DFT results

When monoclinic B5 Ba2 Ru3 (C2) is calculated with r2SCAN, the Drude plasma frequency is 2.55 eV, the root-mean-square Fermi velocity is 3.43 ×10⁵ m/s, the resistivity–mean free path product (ρλ) is 27.7 ×10⁻¹⁶ Ω m², the minimum plasma frequency is 1.78 eV, the largest principal value of ωp is 3.06 eV and the resistivity–mean free path product along the best axis is 19.6 ×10⁻¹⁶ Ω m².